We ran PBEsol+DMFT on MnCoNi4 in Pmmm and found that its maximum dynamically screened moment of a d shell in the paramagnetic state is 3.343 μ_B and its max. d-shell μ_inst is 3.549 μ_B.
When tetragonal TiCo₂Si₂ in I4/mmm is calculated with r²SCAN, the density is 5.868 g/cc, the mean nearest-neighbour distance is 2.321 Å, the a-axis lattice constant is 3.627 Å, the lattice parameter c is 9.549 Å and the mean bond length between the Ti site and its 16 nearest neighbours is 2.903 Å.